| crystal | space group | system | method | remark | result |
|---|---|---|---|---|---|
| ordered In0.75Ga0.25P | P-4m2, No. 115 | +1.6% equibiaxial strain in (001), other strain components zero | DFT-PBE | without LO-TO splitting | ω_max(Γ) 320 cm^-1 |
| LuTaO4 | I41/amd | - | PET-OMAD-S (machine-learned potential) | - | lowest optical-branch frequency at the BZ center (negative for an imaginary mode) -64.58 cm^-1 |
| CaLa2FeO6 | R-3 | +0.5% uniaxial strain along [0001] | DFT-PBEsol | - | largest local magnetic moment (spin contribution) 1.731 μ_B; strain energy per atom 0.156 meV/atom; uniaxial stress (tension positive) 0.875 GPa |
| PbSe (lead monoselenide) | - | atomically thin sheet, in-plane uniaxial ε = +1%, ⊥ shortest lattice translation, other dimensions kept constant | DFT (LDA) | - | EA 3.5 eV |